Simulation summary

Crystal & Space group & Case & Theory & Surface energy [J/m²] \\
\hline
Al9 Co3 Sc2 & #15 & (201̄) facet, spin polarization neglected & r²SCAN & 1.96 \\
Bi2 Cs4 O5 & #11 & (101̄) facet & r2SCAN+rVV10 & 0.26 \\